Relaxed structures from a DFT study of these cases:
- Ta in place of one Ti atom 0.2 Å below the TiN(100) surface
- Ta in place of one Ti atom 2.2 Å below the TiN(100) surface
- Ta in place of one Ti atom 4.2 Å below the TiN(100) surface

They can include metastable forms, forms that only their symmetry keeps from distorting, and reference structures, such as a clean host or a free molecule. Many lattices were held, and may come from another functional. Learned potentials proposed many of the starting structures, and made any amorphous part.

A slab (48 N, 1 Ta and 47 Ti atoms), relaxed in rev-vdW-DF2 with the first 32 atoms held:
96
Lattice="8.4645 0 0 0 8.4645 0 0 0 24.1" pbc="T T F"
N 0 0 5.5
Ti 2.116 0 5.5
N 4.232 0 5.5
Ti 6.348 0 5.5
Ti 0 2.116 5.5
N 2.116 2.116 5.5
Ti 4.232 2.116 5.5
N 6.348 2.116 5.5
N 0 4.232 5.5
Ti 2.116 4.232 5.5
N 4.232 4.232 5.5
Ti 6.348 4.232 5.5
Ti 0 6.348 5.5
N 2.116 6.348 5.5
Ti 4.232 6.348 5.5
N 6.348 6.348 5.5
Ti 0 0 7.616
N 2.116 0 7.616
Ti 4.232 0 7.616
N 6.348 0 7.616
N 0 2.116 7.616
Ti 2.116 2.116 7.616
N 4.232 2.116 7.616
Ti 6.348 2.116 7.616
Ti 0 4.232 7.616
N 2.116 4.232 7.616
Ti 4.232 4.232 7.616
N 6.348 4.232 7.616
N 0 6.348 7.616
Ti 2.116 6.348 7.616
N 4.232 6.348 7.616
Ti 6.348 6.348 7.616
N 0 0 9.735
Ti 2.116 0 9.721
N 4.232 0 9.735
Ti 0 2.116 9.721
N 2.116 2.116 9.734
Ti 4.232 2.116 9.721
N 6.348 2.116 9.735
N 0 4.232 9.735
Ti 2.116 4.232 9.721
N 4.232 4.232 9.735
Ti 6.348 4.233 9.719
N 2.116 6.348 9.735
Ti 4.233 6.348 9.719
N 6.348 6.348 9.742
Ti 8.464 6.348 9.719
Ti 6.348 8.464 9.719
N 2.116 0.001 11.809
N 6.348 0.002 11.812
N 0 2.116 11.809
N 4.232 2.116 11.809
N 2.116 4.232 11.809
N 6.348 4.23 11.812
N 0.002 6.348 11.812
N 4.23 6.349 11.812
Ti 0 0 11.863
Ti 4.232 0 11.863
Ti 2.116 2.116 11.856
Ti 6.348 2.116 11.863
Ti 0 4.232 11.863
Ti 4.232 4.232 11.863
Ti 2.116 6.349 11.863
Ti 6.348 6.349 11.872
Ti 6.348 0.021 13.907
Ti 4.239 2.116 13.902
Ti 8.458 2.116 13.902
Ti 2.116 4.239 13.902
Ti 6.348 4.212 13.908
Ti 0.021 6.349 13.907
Ti 4.211 6.349 13.908
Ti 2.116 8.458 13.902
N 0.002 0.002 13.963
N 4.23 0.002 13.963
N 2.116 2.116 13.957
N 6.348 2.116 13.964
N 0.002 4.23 13.963
N 4.23 4.23 13.963
N 2.116 6.349 13.964
N 6.348 6.349 13.96
Ti 0.029 0.03 15.937
Ti 4.203 0.03 15.937
Ti 2.116 2.116 15.928
Ti 6.348 2.116 15.943
Ti 0.029 4.203 15.937
Ti 4.203 4.203 15.937
Ti 2.116 6.349 15.943
Ta 6.348 6.349 15.958
N 2.116 0.007 16.111
N 0.006 2.116 16.111
N 4.226 2.116 16.111
N 2.116 4.226 16.111
N 6.348 0.008 16.151
N 6.348 4.225 16.15
N 0.008 6.349 16.15
N 4.224 6.349 16.15

A slab (48 N, 1 Ta and 47 Ti atoms), relaxed in rev-vdW-DF2 with the first 32 atoms held:
96
Lattice="8.4645 0 0 0 8.4645 0 0 0 24.1" pbc="T T F"
N 0 0 5.5
Ti 2.116 0 5.5
N 4.232 0 5.5
Ti 6.348 0 5.5
Ti 0 2.116 5.5
N 2.116 2.116 5.5
Ti 4.232 2.116 5.5
N 6.348 2.116 5.5
N 0 4.232 5.5
Ti 2.116 4.232 5.5
N 4.232 4.232 5.5
Ti 6.348 4.232 5.5
Ti 0 6.348 5.5
N 2.116 6.348 5.5
Ti 4.232 6.348 5.5
N 6.348 6.348 5.5
Ti 0 0 7.616
N 2.116 0 7.616
Ti 4.232 0 7.616
N 6.348 0 7.616
N 0 2.116 7.616
Ti 2.116 2.116 7.616
N 4.232 2.116 7.616
Ti 6.348 2.116 7.616
Ti 0 4.232 7.616
N 2.116 4.232 7.616
Ti 4.232 4.232 7.616
N 6.348 4.232 7.616
N 0 6.348 7.616
Ti 2.116 6.348 7.616
N 4.232 6.348 7.616
Ti 6.348 6.348 7.616
N 0 -0.001 9.736
Ti 2.116 0 9.722
Ti 6.349 0 9.722
Ti 0 2.116 9.716
N 2.115 2.116 9.736
Ti 4.232 2.116 9.715
N 6.349 2.116 9.736
N 0 4.233 9.736
Ti 2.116 4.233 9.722
N 4.232 4.233 9.736
Ti 6.349 4.233 9.722
Ti 0 6.348 9.719
N 2.116 6.348 9.736
Ti 4.232 6.348 9.716
N 6.349 6.348 9.736
N 4.232 8.463 9.736
N 2.116 0 11.814
N 6.348 0 11.814
N 0 2.116 11.812
N 4.232 2.116 11.787
N 2.116 4.232 11.814
N 6.348 4.232 11.814
N 0 6.348 11.813
N 4.232 6.348 11.812
Ti 2.102 2.116 11.856
Ti 6.363 2.116 11.856
Ti 0 4.233 11.864
Ti 4.232 4.246 11.856
Ti 2.115 6.348 11.864
Ti 6.349 6.348 11.864
Ti 0 8.464 11.864
Ti 4.232 8.45 11.856
Ti 0 2.116 13.916
Ta 4.232 2.116 13.934
Ti 2.11 4.238 13.914
Ti 6.354 4.238 13.914
Ti 0 6.348 13.91
Ti 4.232 6.348 13.916
Ti 2.11 8.458 13.914
Ti 6.354 8.458 13.914
N 2.085 2.116 13.973
N 6.379 2.116 13.973
N 0 4.235 13.969
N 4.232 4.262 13.973
N 2.113 6.348 13.969
N 6.352 6.348 13.969
N 4.232 8.433 13.973
N 0 8.461 13.969
Ti 0 4.239 15.945
Ti 2.109 6.348 15.945
Ti 6.356 6.348 15.945
Ti 0 8.457 15.945
Ti 2.1 2.116 15.96
Ti 6.364 2.116 15.96
Ti 4.232 4.248 15.96
Ti 4.232 8.448 15.96
N 0 2.116 16.127
N 2.114 4.234 16.118
N 6.35 4.234 16.118
N 0 6.348 16.113
N 4.232 6.348 16.127
N 2.114 8.462 16.118
N 6.35 8.462 16.118
N 4.232 2.116 16.164

A slab (48 N, 1 Ta and 47 Ti atoms), relaxed in rev-vdW-DF2 with the first 32 atoms held:
96
Lattice="8.4645 0 0 0 8.4645 0 0 0 24.1" pbc="T T F"
N 0 0 5.5
Ti 2.116 0 5.5
N 4.232 0 5.5
Ti 6.348 0 5.5
Ti 0 2.116 5.5
N 2.116 2.116 5.5
Ti 4.232 2.116 5.5
N 6.348 2.116 5.5
N 0 4.232 5.5
Ti 2.116 4.232 5.5
N 4.232 4.232 5.5
Ti 6.348 4.232 5.5
Ti 0 6.348 5.5
N 2.116 6.348 5.5
Ti 4.232 6.348 5.5
N 6.348 6.348 5.5
Ti 0 0 7.616
N 2.116 0 7.616
Ti 4.232 0 7.616
N 6.348 0 7.616
N 0 2.116 7.616
Ti 2.116 2.116 7.616
N 4.232 2.116 7.616
Ti 6.348 2.116 7.616
Ti 0 4.232 7.616
N 2.116 4.232 7.616
Ti 4.232 4.232 7.616
N 6.348 4.232 7.616
N 0 6.348 7.616
Ti 2.116 6.348 7.616
N 4.232 6.348 7.616
Ti 6.348 6.348 7.616
N 0 0.001 9.74
Ti 2.116 0.022 9.706
N 4.233 0.001 9.74
Ti 6.348 0.002 9.723
N 2.116 2.116 9.737
Ti 4.234 2.116 9.723
N 6.348 2.116 9.739
Ti 8.463 2.116 9.723
N 0 4.232 9.74
Ti 2.116 4.21 9.706
N 4.233 4.232 9.74
Ti 6.348 4.231 9.723
N 2.116 6.348 9.727
Ti 4.254 6.348 9.706
N 6.348 6.348 9.737
Ti 8.442 6.348 9.706
N 2.116 0.025 11.817
N 6.349 0.003 11.819
N 4.235 2.116 11.819
N 8.462 2.116 11.819
N 2.116 4.207 11.817
N 6.349 4.23 11.819
N 4.257 6.349 11.817
N 8.439 6.349 11.817
Ti 4.246 0.014 11.873
Ti 8.451 0.014 11.873
Ti 2.116 2.116 11.871
Ti 6.349 2.116 11.868
Ti 4.246 4.219 11.873
Ti 8.451 4.219 11.873
Ta 2.116 6.348 11.876
Ti 6.348 6.348 11.871
Ti 2.116 0.008 13.93
Ti 0.002 2.116 13.92
Ti 4.23 2.116 13.92
Ti 2.116 4.224 13.93
Ti 6.349 4.235 13.92
Ti 4.241 6.349 13.93
Ti 8.456 6.349 13.93
Ti 6.349 8.462 13.92
N 4.234 0.001 13.979
N 8.463 0.001 13.979
N 2.116 2.116 13.982
N 6.349 2.116 13.976
N 4.234 4.231 13.979
N 8.463 4.231 13.979
N 2.116 6.349 14.011
N 6.348 6.349 13.982
Ti 6.349 2.116 15.948
Ti 4.235 0.003 15.953
Ti 8.462 0.003 15.953
Ti 2.116 2.116 15.955
Ti 4.235 4.23 15.953
Ti 8.462 4.23 15.953
Ti 2.116 6.349 15.96
Ti 6.349 6.348 15.955
N 2.116 0.005 16.13
N 6.349 0.003 16.121
N 4.235 2.116 16.121
N 8.462 2.116 16.121
N 2.116 4.227 16.13
N 6.349 4.23 16.121
N 4.237 6.349 16.13
N 8.46 6.349 16.13
